* bare TiN(100) slab, reaction [C4H10N]* + MoO2Cl2 → Cl* + [C4H10N]MoO2Cl* at a full inhibitor layer of butylamine (bound by BuNH2 → C4H10N* + ½ H2; 5.6 per nm²), less one molecule per cell,, 1.78 nm² cell: rev-vdW-DF2//r²SCAN+rVV10 (remark: not checked against measurements; in the adsorbed product the ligand only bridges to the surface) reaction energy from the separated reactants to the adsorbed products -4.07 eV
* amorphous SiO₂ film surface with an areal OH density of 4.1/nm², H2 adsorbed on a full inhibitor layer of dichlorodimethylsilane (bound by SiMe2Cl2 + H* → SiC2H6Cl* + HCl; 2.8 per nm²), 1.45 nm² cell: r²SCAN+rVV10 (remark: this method missed its lab check on layers' densities and losses; one patch of a glass that a learned potential made; the slab has a lower form) non-dissociative adsorption energy (negative if bound) -0.06 eV
* bare Ru(10-10), reaction [C5H14NSi]* + Ru(EtCp)2 → EtCp* + [C5H14NSi]Ru(EtCp)* (Ru(EtCp)2 = bis(ethylcyclopentadienyl)ruthenium) at a full inhibitor layer of (dimethylamino)trimethylsilane (bound by SiMe3(NMe2) → SiC5H14N* + ½ H2; 2.2 per nm²), 0.92 nm² cell, gas at 10 Pa: transition-state theory on rev-vdW-DF2//r²SCAN+rVV10 (remark: not checked against measurements; from a constrained structure, not a true saddle; its electronic state is in doubt; r2SCAN+rVV10's magnetism here may be an artefact; with estimated vibrations) log10(k/s⁻¹) from the adsorbed state at 250 °C -30.4
* bare Cu(110), tricarbonyl(trimethylenemethane)ruthenium adsorbed on a full inhibitor layer of (dimethylamino)trimethylsilane (bound by SiMe3(NMe2) → SiC5H14N* + ½ H2; 1.9 per nm²), 1.08 nm² cell: optB88-vdW//r²SCAN+rVV10 (remark: not checked against measurements) non-dissociative adsorption energy (negative if bound) -0.82 eV
* aminated (001) facet of monoclinic HfO₂ with bridge sites occupied by NH₂ at 3.8 groups/nm² and OH at 3.8 groups/nm², HfCl4 adsorbed on a full inhibitor layer of butanethiol (bound by BuSH + NH2* → C4H9S* + NH3; 3.8 per nm²), less one molecule per cell,, 1.06 nm² cell: transition-state theory on optB88-vdW//r²SCAN+rVV10 (remark: not checked against measurements; the slab has a lower form; with estimated vibrations) Arrhenius activation energy of molecular desorption at 250 °C 2.01 eV, common logarithm of k_des in s⁻¹ for the molecularly adsorbed species leaving intact at 150 °C -6.1, common logarithm of k_des in s⁻¹ for the molecularly adsorbed species leaving intact at 250 °C -1.5, common logarithm of k_des in s⁻¹ for the molecularly adsorbed species leaving intact at 350 °C 1.6
* disordered RuO2 layer on Ru(0001), with 3.8 OH per nm² (a model of ruthenium's native oxide), H2 adsorbed on a full inhibitor layer of aniline (bound by aniline + OH* → C6H6N* + H2O; 3.8 per nm²), 1.57 nm² cell, gas at 10 Pa: transition-state theory on r²SCAN+rVV10 (remark: this method missed its lab check on layers' densities and losses; one patch of a glass that a learned potential made) log10 of the equilibrium fractional coverage by the intact molecule at 250 °C, ignoring reactions -8.6
* CoSi₂(111) (bare, Si-Co-Si termination), MoCl5 adsorbed on a full inhibitor layer of butanethiol (bound by BuSH → C4H9S* + H*; 3.6 per nm²), 1.10 nm² cell, gas at 10 Pa: transition-state theory on optB88-vdW//r²SCAN+rVV10 (remark: not checked against measurements; each molecule is taken to wait as the bound ion; the adsorbed precursor is ionized, so this holds only at about one per cell; with estimated vibrations) log10 of the equilibrium fractional coverage by the intact molecule at 400 °C, ignoring reactions -0.4
* amorphous MoO3 with 4.1 OH per nm² (a model of molybdenum's native oxide), reaction [C4H9O3P]H* + Hf(NMe2)4 → [C4H9O3P]Hf(NMe2)3* + HNMe2 (Hf(NMe2)4 = tetrakis(dimethylamido)hafnium) at a full inhibitor layer of butylphosphonic acid (bound by BuPO3H2 + OH* → PC4H10O3* + H2O; 3.4 per nm²), less one molecule per cell,, 1.46 nm² cell: rev-vdW-DF2//r²SCAN+rVV10 (remark: not checked against measurements; may be too low, as electrons probably enter the slab's coarsely sampled conduction band; one patch of a glass that a learned potential made; the reference layer relaxed to a lower form) reaction energy from the separated reactants to the adsorbed products -2.84 eV
* wurtzite CoO(0001) with 5.7 bridging OH per nm² (a model of cobalt's native oxide), reaction [C6H6N]* + Ru(tmm)(CO)3 → [C6H6N]Ru(tmm)(CO)2* + CO (Ru(tmm)(CO)3 = tricarbonyl(trimethylenemethane)ruthenium) at a full inhibitor layer of aniline (bound by aniline + OH* → C6H6N* + H2O; 3.6 per nm²), less one molecule per cell,, 1.40 nm² cell: r²SCAN+rVV10 (remark: not checked against measurements; other bonds change too) reaction energy from the separated reactants to the adsorbed products 1.49 eV, overall reaction energy, separated reactants to separated products 1.57 eV
* amorphous Ta₂O₅ (4.7 OH/nm²) after O-H* + RuCp2 → O-Ru(C₅H₅)* + CpH, reaction Ru(C5H5)* + H2 → RuH(C5H5)* + H* (with that H on an atom that held the fragment), 1.27 nm² cell: ωB97M-V//r²SCAN+rVV10 (remark: not checked against measurements; a bond of the adsorbed molecule is much longer than in the gas; one patch of a glass that a learned potential made; the adsorbed and transition states count from slightly different forms of the surface; the slab has a lower form) transition-state energy relative to the adsorbed state 1.33 eV
* bare W(110), reaction MoCl5 → MoCl4* + Cl* at a full inhibitor layer of octylphosphonic acid (bound by OctPO3H2 → PC8H18O3* + ½ H2; 5.4 per nm²), less one molecule per cell,, 1.48 nm² cell, gas at 10 Pa: transition-state theory on optB88-vdW//r²SCAN+rVV10 (remark: not checked against measurements; an inhibitor lifts off the surface, over an unknown barrier; from a constrained structure, not a true saddle; includes a rearrangement of the surface; other bonds change too; the adsorbed precursor is ionized, so this holds only at about one per cell; the inhibitors move aside, over an unknown barrier; the reference layer relaxed to a lower form; the top may be a constrained point on the way into the layer; the top may be too high; with estimated vibrations) common logarithm of the net per-site reaction rate in s⁻¹ at 250 °C, competition from other reactions ignored -2.6, common logarithm of the net per-site reaction rate in s⁻¹ at 400 °C, competition from other reactions ignored -1.1, common logarithm of the net per-site reaction rate in s⁻¹ at 550 °C, competition from other reactions ignored -1.1
* hydroxylated h-La₂O₃(0001) with 10.0 OH nm⁻², reaction O-H* + MoCl5 → O-MoCl4* + HCl at a full inhibitor layer of aniline (bound by aniline + OH* → C6H6N* + H2O; 3.3 per nm²), 1.20 nm² cell, gas at 10 Pa: transition-state theory on HSE06-D3(BJ)//r²SCAN+rVV10 (remark: not checked against measurements; a surface atom is drawn up, over an unknown barrier; from a constrained structure, not a true saddle; the adsorbed precursor is ionized, so this holds only at about one per cell; the reference layer relaxed to a lower form; the slab has a lower form; the surface has many forms, and lower ones may exist; the true top may be higher; with estimated vibrations) log10(k/s⁻¹) from the adsorbed state at 400 °C 4.9
* clean NiSi(010) (Pnma setting, b the shortest axis), reaction Ru(tmm)(CO)3 → Ru(tmm)(CO)2* + CO* (Ru(tmm)(CO)3 = tricarbonyl(trimethylenemethane)ruthenium) at a full inhibitor layer of aniline (bound by aniline → C6H6N* + H*; 2.7 per nm²), less one molecule per cell,, 1.13 nm² cell, gas at 10 Pa: transition-state theory on r²SCAN+rVV10 (remark: not checked against measurements; from a constrained structure, not a true saddle; the slab has a lower form; the top may be a constrained point on the way into the layer; with estimated vibrations) log10(k/s⁻¹) from the adsorbed state at 250 °C 4.0, log10(k_−1/s⁻¹) for the reverse step at 250 °C -1.2, log10 of the gross forward rate per site in s⁻¹ at 250 °C, not corrected for the reverse reaction -2.1
* Si₀.₅Ge₀.₅(100) carrying OH on the Si and H on the Ge of each dimer, alternately on either side of the row, reaction O-H* + MoCl5 → O-MoCl4* + HCl, 1.22 nm² cell, gas at 10 Pa: transition-state theory on HSE06-D3(BJ)//r²SCAN+rVV10 (remark: r2SCAN+rVV10 missed its lab check on sticking probabilities; one random arrangement of the alloy) log10(k_−1/s⁻¹) for the reverse step at 250 °C 10.5, log10 of the probability of reaction per gas-surface collision at 250 °C 0.0
* hydroxylated rutile SnO2(110), with 4.7 terminal OH and 4.7 bridging OH per nm², reaction O-[C3H9Si]* + HfCl4 → O-HfCl3* + [C3H9Si]Cl at a full inhibitor layer of (dimethylamino)trimethylsilane (bound by SiMe3(NMe2) + H* → SiC3H9* + C2H7N; 2.3 per nm²), less one molecule per cell,, 1.29 nm² cell, gas at 10 Pa: transition-state theory on rev-vdW-DF2//r²SCAN+rVV10 (remark: not checked against measurements; from a constrained structure, not a true saddle; sensitive to the slab's thickness; with estimated vibrations) common logarithm of the net per-site reaction rate in s⁻¹ at 150 °C, competition from other reactions ignored -17.2, common logarithm of the net per-site reaction rate in s⁻¹ at 250 °C, competition from other reactions ignored -11.9, common logarithm of the net per-site reaction rate in s⁻¹ at 350 °C, competition from other reactions ignored -10.0
* amorphous Al₂O₃ film surface with an areal OH density of 7.2/nm², reaction [C8H17O3P]H* + MoCl5 → [C8H17O3P]MoCl4* + HCl at a full inhibitor layer of octylphosphonic acid (bound by OctPO3H2 → OctPO3H2*; 4.5 per nm²), less one molecule per cell,, 1.11 nm² cell, gas at 10 Pa: transition-state theory on rev-vdW-DF2//r²SCAN+rVV10 (remark: not checked against measurements; from a constrained structure, not a true saddle; one patch of a glass that a learned potential made; the products lie above the transition state; the reference layer relaxed to a lower form; the slab has a lower form; with estimated vibrations) Arrhenius activation energy of the surface reaction starting from the adsorbed state at 400 °C 0.28 eV, log10(k/s⁻¹) from the adsorbed state at 400 °C 8.2, log10 of the probability of reaction per gas-surface collision at 400 °C -2.6
* bare Mo(110) surface, MoCl5 adsorbed on a full inhibitor layer of 1-hexene (bound by BuCHCH2 → BuCHCH2*; 3.3 per nm²), less one molecule per cell,, 1.54 nm² cell: rev-vdW-DF2//r²SCAN+rVV10 (remark: not checked against measurements; the inhibitors move aside, over an unknown barrier) non-dissociative adsorption energy (negative if bound) -5.98 eV
* amorphous TiO₂ with an OH density of 4.1 per nm², holding the product of O-H* + MoOCl₄ → O-MoOCl₃* + HCl, H2 adsorbed, 1.46 nm² cell: r²SCAN+rVV10 (remark: one patch of a glass that a learned potential made) Δμ per cell on adsorption (positive for positive end outward) 0.02 e Å, adsorption-energy ZPE correction 0.05 eV, harmonic adsorption entropy at 250 °C and 1 bar -66 J/(mol K)
* bare Ge(100), with buckled dimers (p(2×2)), reaction PH2(tBu) → PH(tBu)* + H* (PH2(tBu) = (tert-butyl)phosphine), 1.28 nm² cell: HSE06-D3(BJ)//r²SCAN+rVV10 (remark: not checked against measurements) reaction energy from the separated reactants to the adsorbed products -1.85 eV
* a-Si₃N₄ with 4.3 NH₂/nm² and 4.3 NH/nm², MoCl5 adsorbed on a full inhibitor layer of phenol (bound by phenol → C6H5O* + H*; 1.7 per nm²), less one molecule per cell,, 1.16 nm² cell, gas at 10 Pa: transition-state theory on optB88-vdW//r²SCAN+rVV10 (remark: not checked against measurements; its electronic state is in doubt; one patch of a glass that a learned potential made; the slab has a lower form; with estimated vibrations) log10 of the equilibrium fractional coverage by the intact molecule at 400 °C, ignoring reactions -2.9
* bare TiC(100) slab, reaction Hf(NMe2)4 → C8H23HfN4* + H* (by C-H scission; Hf(NMe2)4 = tetrakis(dimethylamido)hafnium), 1.21 nm² cell: rev-vdW-DF2//r²SCAN+rVV10 (remark: not checked against measurements) reaction energy from the separated reactants to the adsorbed products -1.63 eV
* GaN(0001) with three OH and one H₂O per four surface Ga atoms, MoF6 adsorbed, 1.05 nm² cell: transition-state theory on ωB97M-V//r²SCAN+rVV10 (remark: not checked against measurements; includes a surface proton's move; the polar slab has an unscreened field; the slab has a lower form) Arrhenius activation energy of molecular desorption at 250 °C 1.54 eV, common logarithm of k_des in s⁻¹ for the molecularly adsorbed species leaving intact at 150 °C 0.6, common logarithm of k_des in s⁻¹ for the molecularly adsorbed species leaving intact at 250 °C 4.2, common logarithm of k_des in s⁻¹ for the molecularly adsorbed species leaving intact at 350 °C 6.5, common logarithm of k_des in s⁻¹ for the molecularly adsorbed species leaving intact at 450 °C 8.2